Calculated properties

Q: What does HSE06 give for Au substituting for Sn (Au_Sn) in tetragonal rutile tin(IV) oxide (net magnetization 0 μB (q = +1), 1 μB (q = 0))?
A: The total mass-weighted distortion ΔQ (+1/0) is 1.76 amu^½ Å and the maximum displacement of any atom between the q = +1 and q = 0 geometries is 0.20 angstrom.

Task: estimate the DD-PBE0 on HSE06 geometries result for Ir on Si's site in 4H-SiC (space group P63mc) (4H polytype, charge 0, spin 1/2, on the hexagonal site of Si, about Cs symmetry).
Answer: spin population summed over all C atoms 0.41 electrons, spin population summed over all Ir atoms 0.37 electrons and spin population summed over all Si atoms 0.22 electrons